Calculated properties

Compound; Symmetry; Case; Functional; Remark; Result
strontium hafnium manganese oxide Sr2HfMnO6; I4/m; -; DFT-LDA; doubtful: it includes the strain energy of another functional's geometry; energy relative to the P4/mmm structure -80.90 meV/atom
PtMn; R-3m; -; DFT (r2SCAN); not the ground state; "energy relative to the P4/mmm structure 258.5 meV/atom; Poisson's ratio (Hill average) 0.346; longitudinal speed of sound in a polycrystal 4.231 km/s; transverse speed of sound in a polycrystal 2.055 km/s; elastic Debye temperature 277.9 K"
ordered SnZr0.5Ti0.5O3; P4mm; -; rSCAN; doubtful: it includes the strain energy of another functional's geometry; energy relative to the P4/mmm structure -140.4 meV/atom
LiCuH2; I-42d; -; DFT-LDA; doubtful: it includes the strain energy of another functional's geometry; energy relative to the P4/mmm structure -64.42 meV/atom
calcium lead hafnium oxide CaPbHf2O6; P4mm; -; DFT (PBE); doubtful: it includes the strain energy of another functional's geometry; energy relative to the P4/mmm structure -32.36 meV/atom
ordered BaZr0.5Ti0.5O3; P4/mmm; initial symmetry Pmm2; BLYP; -; energy relative to the P4/mmm structure 0.00 meV/atom
NiFe; Pm-3m; -; PW91; doubtful: it includes the strain energy of another functional's geometry; energy relative to the P4/mmm structure 144.1 meV/atom
potassium lanthanum tin oxide KLaSn2O6; Fm-3m; -; MACE-MPA-0+D3(BJ) (machine-learned potential); -; energy relative to the P4/mmm structure 97.23 meV/atom
Sr2HfTiO6; I4/m; -; PBE+U; -; energy relative to the P4/mmm structure -20.37 meV/atom
rhombohedral AgBiSe2; R-3m; -; DFT (PBEsol); -; energy relative to the P4/mmm structure -97.74 meV/atom
ordered Cd0.5Hg0.5Se; P4/mmm; input structure: Amm2 (No. 38); LAK; doubtful: it includes the strain energy of another functional's geometry; energy relative to the P4/mmm structure 0.01 meV/atom
barium tin titanium oxide Ba2SnTiO6; Fm-3m; -; DFT (r2SCAN); -; energy relative to the P4/mmm structure -7.01 meV/atom
intermetallic AlAg; Pm-3m; -; EAM (force field); -; energy relative to the P4/mmm structure 38.31 meV/atom
intermetallic MgIn3; I4/mmm; -; DFT (PBEsol); doubtful: it includes the strain energy of another functional's geometry; energy relative to the P4/mmm structure -11.35 meV/atom
intermetallic CuIn; Pm-3m; -; PET-OMAD-S (machine-learned potential); -; energy relative to the P4/mmm structure 14.95 meV/atom
lead tin hafnium oxide Pb2SnHfO6; P4mm; -; SCAN; doubtful: it includes the strain energy of another functional's geometry; energy relative to the P4/mmm structure -28.42 meV/atom